Computed values

We ran scalar-relativistic ωB97M-V on an isolated Ru⁰–Te⁰ atom pair (pair energy minus the sum of the isolated-atom energies, lowest state found) (remark: not checked against measurements) and found that its E_int at R = 0.8 Å is 639.0 eV, its E_int at R = 0.9 Å is 403.2 eV, its E_int at R = 1 Å is 261.0 eV, its E_int at R = 1.1 Å is 170.6 eV, its E_int at R = 1.2 Å is 111.1 eV and its E_int at R = 1.3 Å is 71.98 eV. We ran HSE on an N DB with three Ga back bonds near the Al2SiO5/(0001) GaN interface (depth 1.2 Å in the GaN, N-polar (000-1) face against Al2SiO5, interface 2) (remark: one site in one model) and found that its net spin moment of the cell at charge 0 is 1 Bohr magnetons, its nearest-neighbour distance of the N atom (N–Ga), q = 0 is 1.923 angstrom, its intrinsic atomic orbital (IAO) partial charge of N in charge state 0 is -0.56 e and its Hirshfeld spin population of the most spin-polarized atom, N, charge state 0 is 0.77 Bohr magnetons.